DFT results

compound	space group	case	method	remark	result
W_3 cluster supported on a MoTe2 monolayer	-	unreacted with the surface	PBEsol	the same calculation in r2SCAN+rVV10 missed its lab check; the flat form isn't level	energy of the heaped or upright form less the flat-lying form 0.12 eV
clean NiAl(110) slab	-	C atom (bonded to H and 2 C, and to Ni of the surface; one of 2 alike) of intact adsorbed thiophene, coverage 1.08 per nm²	r2SCAN on r2SCAN+rVV10 geometries	-	Bader charge on C in the ground state -0.16 e; atoms-in-molecules (AIM) charge on C with the core vacancy present and its charge counted -1.23 e; Bader electrons gained by the adsorbate upon core-hole creation (overestimates the charge transfer) 0.84
gas-phase reaction RuO4 + Si(OH)(CH3)(OSiH3)2 → RuO3(OSi(CH3)(OSiH3)2)(OH)	-	second reactant: a molecular model of a silanol beside a methyl; surface modeled: a low-k organosilicate	PW6B95-D3(BJ)//ωB97X-D3(BJ)	not checked against measurements; a species has a lower, rearranged form	heat of reaction ΔH at 298 K 87.2 kJ/mol
non-crystalline In–Ga–Zn oxide with [In]:[Ga]:[Zn] = 4:2:3	-	metal with a share of the trapped electrons at an O vacancy holding one H (charge -1; with two electrons trapped on metals)	HSE06 ΔSCF on r2SCAN geometries	not checked against measurements; a learned potential made the glass; without the cell's charged background, about 0.2 eV higher per unit of positive charge; most sites may ionize in a larger cell; most sites are probably less stable than at charge +1	Zn 2p BE shift vs. the defect-free film's Zn mean (average of 4 Zn sites) -0.19 eV; Zn 2p XPS binding-energy shift from the element's average in the defect-free film (lowest of 4 sites occupied by Zn) -0.43 eV; maximum ΔEB(Zn 2p) over 4 Zn-occupied sites, referenced to the mean for Zn in the defect-free film 0.13 eV
HCl-adsorbed GaN(10-10) (surface density 3.0 HCl nm⁻², no preadsorbed species)	-	0.99 nm² cell	HSE06//r2SCAN+rVV10	-	surface-modification-induced change in vacuum level relative to the electrostatic potential at the slab center 1.22 eV
α-quartz SiO2	No. 154	vacancy on the O sublattice paired with a vacancy on the Si sublattice (V_O–V_Si), net spin 1 μB at charge +1 and 0 μB at charge 0	HISS	one charge is never the lowest (negative U)	generalised configuration coordinate offset ΔQ between the +1 and 0 charge states 3.46 amu^½ Å; maximum atomic displacement between charge states +1 and 0 0.26 Å
Ir	No. 225	substitutional Al on the Ir site at the 1/2⟨110⟩ 60° dislocation, Burgers vector 1/2⟨110⟩, line along ⟨110⟩, glide plane (111), one defect per 8.1 Å of line	PBEsol	-	Al nearest-neighbour distance in bulk 2.68 Å; Löwdin charge of Al in the bulk -0.53 e
W(001)/Hf0.5Zr0.5O2/W(001) heterostructure with Hf0.5Zr0.5O2 in the orthorhombic phase	-	O atom (bonded to 1 W at 1.96 Å and 2 Zr at 2.07 to 2.14 Å; 1.9 Å into the orthorhombic Hf0.5Zr0.5O2 from the electrode's outer plane that the polarization points away from) in a stack	PBEsol ΔSCF on r2SCAN geometries	atoms' shifts narrowly missed their lab check; one small model of the interface; the oxide's binding energies are probably too high	oxygen 1s photoelectron binding energy Eb below the Fermi level, calibrated to one experimental reference line 530.88 eV
initial complex formed between NbCl5 and HCOOH in the gas phase before protolytic cleavage to Nb(HCOO)Cl4 and HCl	-	singlet	PBE0-D3(BJ)//ωB97X-D3(BJ)	not checked against measurements	enthalpy relative to the separated reactants at 298 K -72.6 kJ/mol
diamond cubic Si	Fd-3m	interstitial N, in the lowest form on its migration path	HSE06	the same calculation in r2SCAN missed its lab check	P_min (q = -1, EF at VBM), lowest principal value of the elastic dipole tensor Pij (P > 0 for expansion) 0.5 eV; middle eigenvalue of the elastic dipole tensor, charge state -1, EF at the valence band maximum (positive for lattice expansion) 0.6 eV; largest principal value of the elastic dipole tensor in charge state -1 with the Fermi level at the VBM (positive for lattice expansion) 17.6 eV
N at the Rh(111)/TiN(111) coincidence interface with Ti-terminated TiN	-	one solute atom per 1.00 nm², matched at 16:13 surface cells, rotated by 13.9°, TiN strained by -0.4% and -0.4%	RPBE	the same calculation in r2SCAN missed its lab check; an idealized interface, with no sites tried inside the TiN; the conductor would break within itself first	Rice-Wang change in work of separation per solute atom, solute on the Rh fracture surface (negative if embrittling) -0.32 eV
gaseous AlMe2(tBu)	-	name: (tert-butyl)dimethylaluminium	ωB97M-V//ωB97X-D3(BJ)	the ion is at best metastable	proportion of Al 3p character in the extra electron's orbital in the optimised anion structure 58 %; proportion of Al 3s character in the extra electron's orbital in the optimised anion structure 14 %; proportion of H 1s character in the extra electron's orbital in the optimised anion structure 7 %; proportion of C 2p character in the extra electron's orbital in the optimised anion structure 6 %; proportion of the additional electron's orbital in the relaxed negative ion not described by the free atoms' occupied shells 12 %; root-mean-square (RMS) radius of the orbital occupied by the extra electron in the geometry-optimized anion 2.5 Å
W(110) (bare) against a-Si3N4 terminated by NH2 at 4.3 per nm² and NH at 4.3 per nm²	-	initial uptake of tetrakis(dimethylamido)hafnium after the inhibitor benzotriazole (100 Pa; a full layer wherever it stays), precursor at 10 Pa	transition-state theory on rev-vdW-DF2//r2SCAN+rVV10 (no better than guessing on published processes)	this method missed its lab check on sticking probabilities; first steps on ideal surfaces, not a film's selectivity; one patch of a glass that a learned potential made; the limits are for a further step that takes 1 s or no time; the slab has a lower form; this approach missed its lab check on selectivity; uptake on Si3N4 may be too low; uptake on W(110) may be too high	lower bound on the base-10 logarithm of the uptake rate on W(110) relative to Si3N4 at 150 °C 41.7; lower bound on the base-10 logarithm of the uptake rate on W(110) relative to Si3N4 at 250 °C 33.7; lower bound on the base-10 logarithm of the uptake rate on W(110) relative to Si3N4 at 350 °C 28.3; maximum log10 ratio of uptake rates, W(110) over Si3N4, at 150 °C (upper bound) 52.6; maximum log10 ratio of uptake rates, W(110) over Si3N4, at 250 °C (upper bound) 42.5; maximum log10 ratio of uptake rates, W(110) over Si3N4, at 350 °C (upper bound) 35.7
sapphire (Al2O3)	-	N in an interstitial position (N_i), charge -1, atom: O with 1 N at 1.50 Å and 2 Al at 1.81 to 1.88 Å, 1.5 Å from the defect	PBEsol ΔSCF on r2SCAN geometries	such values missed their lab check	ΔBE(O 1s) vs. defect-free bulk -0.67 eV
hydroxylated m-HfO2(-111) with terminal and bridging OH coverages of 2.3 and 2.3 nm⁻²	-	W atom (bonded to 6 F, and to 2 O of the surface) of intact adsorbed WF6, coverage 0.76 per nm²	r2SCAN+rVV10	-	distance from W to its nearest bonded F neighbour 1.84 Å; longest W–F bond length 2.15 Å; shortest W(adsorbate)–O(surface) bond length 1.95 Å; distance from W to the farthest surface O atom bonded to it 1.97 Å; perpendicular height above the outermost heavy atom of the adsorbate-free substrate 0.8 Å
TaAs	No. 109	freestanding 1.76 nm thick membrane with (001) surface orientation, made, 12 atomic layers, unlike faces with the top one Ta-terminated, 300 K, current along the more conductive in-plane <100> axis	r2SCAN	not checked against measurements; magnetic here, unlike the bulk, perhaps spuriously	G_ball/W 5.52 G₀/nm; Sharvin conductance per unit area 0.243 ×10¹⁵ S/m²; specific ballistic conductance (G/A) divided by its bulk value 5.96; bulk-normalized conductivity (CRTA, same τ as bulk) 4.49; G↑/(G↑ + G↓) in the ballistic limit (↑ = majority spin) 45 %
amorphous InGaZnO4 generated with a cooling rate of 3 K/ps	-	In atom (with a share of the trapped electrons; neighbours O at 2.21, 2.23, 2.29, 2.33 and 2.60 Å; nearest metal Ga at 2.60 Å; 1.83 Å from the defect) at an O vacancy holding one H (charge -1; as H on metal; the missing O was bonded to 2 In and 1 Ga; nearest metals Ga at 1.5 Å, In at 1.8 Å, In at 2.3 Å, Zn at 3.1 Å and Zn at 3.2 Å)	r2SCAN	such values missed their lab check, which had only other elements; a learned potential made the glass; it may ionize in a larger cell; metals trap two of the electrons, and in HSE06 such forms are almost never as stable as charge +1	QCC C_Q for In-115 -259 MHz; ηQ 0.71
surface-fluorinated monoclinic ZrO2(-111) (F coverage: 18.0 atoms/nm²)	-	reaction ZrI* + 3 F* → Zr vacancy + ZrF3I(g) at a top Zr atom (originally bonded to already come out onto the surface, 6.4 Å from its site, and has 6 F), in a rebuilt form of the surface, 1.33 nm² cell	rev-vdW-DF2//r2SCAN+rVV10	not checked against measurements; the surface has many rebuilt forms, and lower ones may exist; the surface is metastable, as it has a lower form	desorption energy (E_des) of the etch product 1.98 eV
post-reaction complex for the gas-phase ligand metathesis PtCl2(CO)2 + AlH3 → PtHCl(CO)2 + AlH2Cl	-	singlet	ωB97X-D3(BJ)	-	r(Al–Cl) for the bond made in the reaction 2.14 Å; aluminum-chlorine bond order from Mayer analysis for the bond that the reaction forms 1.03
clean RuAl(110) slab	-	Hf atom (bonded to 3 N and C, and to Ru and Al of the surface) of intact adsorbed HfCp(NMe2)3, coverage 1.00 per nm²	r2SCAN+rVV10	partly dissociated, with a bond stretched by over 18%; at best metastable, as a reacted form is lower	distance from Hf to its nearest bonded N neighbour 2.09 Å; longest Hf–N bond length 2.15 Å; Hf–C bond length 2.28 Å; adsorbate–substrate bond distance d(Hf–Ru) 2.86 Å; adsorbate–substrate bond distance d(Hf–Al) 2.94 Å; perpendicular height above the outermost heavy atom of the adsorbate-free substrate 2.6 Å
AlEt3 adsorbed on bare TiN(100)	-	coverage 0.86 per nm², intact	vdW-DF2	the same calculation in r2SCAN+rVV10 missed its lab check; counts from the monomer, though the vapour can be largely dimers	adsorption energy (negative if bound) -1.38 eV
non-crystalline In–Ga–Zn oxide with [In]:[Ga]:[Zn] = 3:1:2	-	Zn atom (bonded to 5 O at 1.92 to 2.21 Å), defect-free, quenched sample 1	r2SCAN with semicore states	such values missed their lab check; a learned potential made the glass	zinc-67 quadrupolar coupling C_Q 27.4 MHz
solid Zn(tmeda)(C3H9SeSi)2 (C3H9SeSi has SMILES C[Si](C)(C)[Se-])	-	molecular crystal, space group P21/c, 4 formula units per primitive cell, an ordered model of a disordered crystal	r2SCAN-D4//rev-vdW-DF2	the same calculation in rev-vdW-DF2 missed its lab check on differences between like compounds	energy of sublimation in the static-lattice approximation 127.5 kJ/mol; latent heat of sublimation at 298 K, estimated by subtracting 2RT from the static energy 122.5 kJ/mol; D4 dispersion correction to the static sublimation energy 74.0 kJ/mol
amorphous In-Ga-Zn oxide (In:Ga:Zn = 1:3:2)	-	O atom (bonded to 1 Ga and 3 Zn; to 1 Ga and 2 Zn without the defect; 2.70 Å from the defect) at an O vacancy holding one H (charge +1; as H on metal; the missing O was bonded to 1 In, 1 Ga and 1 Zn; nearest metals Zn at 1.7 Å, Ga at 2.0 Å, In at 2.6 Å, Ga at 3.1 Å and Ga at 3.2 Å)	LAK on r2SCAN geometries	such values missed their lab check; a learned potential made the glass; the sign means little, as η is near 1	C_Q(¹⁷O) 3.38 MHz
the gas-phase dissociation Mg(OH)(OEt) → Mg(OEt) + OH	-	-	r2SCAN-D4//ωB97X-D3(BJ)	not checked against measurements	ΔE_diss(0 K) 4.43 eV
W/o-Hf0.5Zr0.5O2/W stack in short circuit ((001)-oriented Pca2_1 film, (110)-oriented metal)	-	8 cation planes thick, ordered alloy, bcc W strained to fit the film, abrupt single-domain model, polarization counted from cubic fluorite, with 1/6 O added for each outermost cation at its top interface	RPBE on r2SCAN+rVV10 geometries	not checked against measurements	difference in average electron barrier height of the two interfaces (polarization up minus down) 0.00 eV; energy asymmetry between the polar states, E(Pup) − E(P_down) -0.03 J/m²
wurtzite BeO	P63mc	interstitial H next to interstitial H, in its lowest form at each charge	HSE06	the pair may not be bound; not checked against measurements	P_min (q = -2, EF at VBM), lowest principal value of the elastic dipole tensor Pij (P > 0 for expansion) 13.6 eV; middle eigenvalue of the elastic dipole tensor, charge state -2, EF at the valence band maximum (positive for lattice expansion) 22.3 eV; largest principal value of the elastic dipole tensor in charge state -2 with the Fermi level at the VBM (positive for lattice expansion) 22.3 eV
tetragonal BaTiO3	P4mm	interstitial H, with the pure elements as reservoirs	rev-vdW-DF2 with HSE06 band edges	the perfect host is probably unstable at 0 K; a lower state may be missing; not checked against measurements	defect formation energy E^f for a mid-gap Fermi level -0.32 eV; ground-state defect charge for EF − EV = Eg/2 1 e
vacancy-compensated Be-doped Pca2₁ ZrO2, Be on 3.12% of cation sites and vacancies on 1.56% of O sites	-	stress-free, one quasi-random Zr31BeO63 cell, uniform polarization reversal through the tetragonal structure	PBEsol	not checked against measurements	ferroelectric switching barrier 20.9 meV per formula unit; ΔE between final and initial polarization states, E_final − E_initial, with dopants kept on their original sites 3.4 meV per formula unit; Ps along c (ΔP/2) 49.7 μC/cm²
Mn at the Σ27 (115)[1-10] symmetric tilt grain boundary in fcc Cu	-	substituting for Cu, 1.0 solute atoms per nm²	r2SCAN	may depend on the cell's size	shortest Mn-Cu contact 2.55 Å; additional expansion perpendicular to the boundary plane vs. the clean boundary 0.02 Å
gas-phase reaction Ga(tBu)3 → GaH(tBu)2 + Me2C=CH2	-	-	transition-state theory on r2SCAN-D4//PBE0-D3(BJ)	not checked against measurements	log10 of the first-order rate coefficient at the high-pressure limit, in s⁻¹, at 200 °C -0.7; log10 of the first-order rate coefficient at the high-pressure limit, in s⁻¹, at 300 °C 1.8; log10 of the first-order rate coefficient at the high-pressure limit, in s⁻¹, at 400 °C 3.6
gas-phase dissociative ionization e⁻ + Si(iPr)3 → Si(iPr)2⁺ + iPr + 2 e⁻	-	-	PBE0-D3(BJ)//ωB97X-D3(BJ)	not checked against measurements	Eth (thermochemical, 0 K) 9.49 eV